## BiIrSb [P2₁/c]
r2SCAN meta-GGA results
energy of formation: -0.26 eV per atom

## Hf₅CSb₃ [P6₃/mcm], (112̄0) face
r2SCAN meta-GGA results
surface energy: 1.08 J/m²